First-principles data

Mg2AgAuSb2 (P-4m2) by WC (remark: doubtful: it includes the strain energy of another functional's geometry) => mixing energy relative to MgAgSb and MgAuSb in the F$\bar{4}$3m structure 1.486 meV per atom